First-principles data

We ran DFT-PBEsol on the (11-20) surface plane of InAlPAs [P3m1, No. 156] (4.1 Å thick film) and found that its surface energy is 0.59 J/m2.